Calculations on the elementary step HCOOH* → HCO* + OH* over Mo(321) at a (Cp) precoverage of 2.4 per nm² (simulation cell of 1.67 nm² in the surface plane) with optB88-vdW//rev-vdW-DF2 (remark: the same calculation in rev-vdW-DF2 missed its lab check on clean surfaces' barriers; the layer rearranges into a lower form than its reference; the layer has a lower arrangement that the search missed) yield an E$_a$,rev (from separately adsorbed products) of 1.67 eV.